Simulation summary

formula, space group, case, functional, remark, result
trigonal tellurium, P3_121, "Ni_i center, μi = μi(pure element) for every species", rev-vdW-DF2 with HSE06 band edges, an unsure finite-size correction; a lower state may be missing; not checked against measurements, midgap formation energy 0.49 eV; most stable charge state with the Fermi level at midgap 0.00 e
fragmentation of a C6 chain adsorbed on Co/Si-terminated CoSi(100) into surface-bound CCCC and C2, -, chain-C6: a chain of bare carbon atoms, optB88-vdW//rev-vdW-DF2, not checked against measurements, ΔE_rxn (species adsorbed separately) 0.69 eV
low quartz (silica), -, "Ag_Si center, lowest-energy configuration for each charge state", DD-r2SCAN, depends on the cell's size; not checked against measurements, "relaxation volume for q = -1, EF at the VBM 34.0 Å^3; relaxation volume (charge state -1, electron reservoir at the CBM) 13.3 Å^3; linear strain dependence of the formation energy under in-plane biaxial tension on (001), defect charge -1, Fermi level pinned at the valence band edge -104 meV/%; strain derivative of the defect formation energy for uniaxial stress along [100] (tensile strain positive), charge state -1, EF at the VBM, minimum over defect orientations -49 meV/%; strain coefficient of the formation energy (tension positive) for uniaxial loading along [100] with free lateral relaxation, most positive over orientations, charge -1, Fermi level at EV -36 meV/%"
amorphous In-Ga-Zn oxide (In:Ga:Zn = 10:1:1), -, "In atom (bonded to 5 O; 3.72 Å from the defect) at an O vacancy (charge +2; the missing O was bonded to 4 In; nearest metals In at 2.2 Å, In at 2.5 Å, In at 2.6 Å, In at 2.6 Å and In at 3.7 Å)", r2SCAN meta-GGA, "such values missed their lab check, which had only other elements; a learned potential made the glass", ¹¹⁵In C_Q 224 MHz; ηQ 0.37
"hydroxylated rutile SnO2(110), with 4.7 terminal OH and 4.7 bridging OH per nm², after replacing 4.7 OH per nm² by Cl", -, "reaction OH(surface) + HCl(g) → Cl(surface) + H2O(g), 1.29 nm² surface cell", RPBE//r2SCAN+rVV10, not checked against measurements; sensitive to the slab's thickness, "coverage-averaged reaction energy, 0 → this coverage -0.19 eV; mean differential reaction energy over the coverage step from 2.3 per nm² to this coverage -0.12 eV"
isolated neutral H–Ag atom pair, -, "lowest-lying state found, measured from the free-atom dissociation limit", scalar-relativistic CCSD(T), not checked against measurements, two-body interaction energy at 0.05 Å separation 8838.9 eV; two-body interaction energy at 0.07 Å separation 5520.8 eV; two-body interaction energy at 0.1 Å separation 3212.7 eV; two-body interaction energy at 0.125 Å separation 2218.7 eV; two-body interaction energy at 0.15 Å separation 1609.6 eV; two-body interaction energy at 0.2 Å separation 947.2 eV
hydroxylated m-ZrO2(-111) (4.5 bridging OH nm⁻²), -, "reaction (O)2Zr(C5H5)(NMe2)* + H2O → (O)2Zr(C5H5)(OH)* + HNMe2 (co-reactant's ligand exchange; following O-H* + ZrCp(NMe2)3 → O-Zr(C5H5)(NMe2)2* + HNMe2 and then O-H* + O-Zr(C5H5)(NMe2)2* → (O)2Zr(C5H5)(NMe2)* + HNMe2; the grafted Zr is bonded to three O of the surface), 1.33 nm² surface cell", RPBE//r2SCAN+rVV10, not checked against measurements, "E_ads before reaction (negative = bound) -0.45 eV; overall reaction energy, from separated reactants to separated products -1.26 eV; reaction energy ΔE, separated reactants → separated products, at the most favorable site found -1.26 eV; product-complex energy relative to the separated reactants (products adsorbed, not yet desorbed) -1.30 eV; desorption energy of the gas-phase product 0.04 eV"
cleavage of the RuF–Cl bond in gas-phase RuFCl, -, -, PBE0-D3(BJ)//ωB97X-D3(BJ), not checked against measurements, BDE(0 K) 4.31 eV